Simulation summary

r²SCAN+rVV10 predicts that orthorhombic TaC₂H₆TeCl₅ (Cmc2₁) has a main component Vzz of the EFG tensor at Te of -54.8 ×10²¹ V/m² and a Te-site field-gradient asymmetry parameter of 0.61.